Computed values

monoclinic Ba-Pt-Ga compound Ba4Pt2Ga3 [C2/m] by DFT-r2SCAN -> per-atom electron population of the occupied Ba(5p) states 6.0, centre of gravity of the occupied Ba 5p states with respect to the Fermi energy -14.19 eV, per-atom electron population of the occupied Pt(5d) states 9.2, centre of gravity of the occupied Pt 5d states with respect to the Fermi energy -3.25 eV, per-atom electron population of the occupied Ga(4s) states 1.5, centre of gravity of the occupied Ga 4s states with respect to the Fermi energy -6.07 eV
cubic Mg-Nb-Co compound MgNbCo2 [Fm-3m] by DFT-r2SCAN -> average partial charge on magnesium by Bader partitioning 1.57 e, average partial charge on niobium by Bader partitioning 0.76 e, average partial charge on cobalt by Bader partitioning -1.17 e
tetragonal Nb-Fe-Pd-Sn compound Nb2FePdSn2 [I-42d] by DFT-r2SCAN -> V/N 18.8 A^3/atom
monoclinic Ag4MgF7 (silver magnesium fluoride) [C2/m] by DFT-HSE06 -> calculated Eg (one spin channel) 2.98 eV
cubic CsRb2CrH6 (cesium rubidium chromium hydride) [Fm-3m] by DFT-r2SCAN -> maximum sphere-projected spin moment 2.13 μ_B
Cd4ZnS5 [R3m] by DFT-r2SCAN -> C11 91.1 GPa, C12 47.9 GPa, C13 44.8 GPa, C33 107 GPa, C44 15.9 GPa, C14 -7.8 GPa
K4HgSb2 [R-3m], 121Sb Mössbauer spectrum by r2SCAN+rVV10 -> antimony isomer shift referenced to InSb 0.57 mm/s, Sb quadrupole coupling constant -10.37 mm/s, principal EFG component Vzz at the Sb site 23.7 ×10²¹ V/m², electric field gradient asymmetry η at the antimony nucleus 0.00
triclinic TlNp6O18 (thallium neptunium oxide) [P1] by r2SCAN+U -> magnetic moment per atom 0.04 μB per atom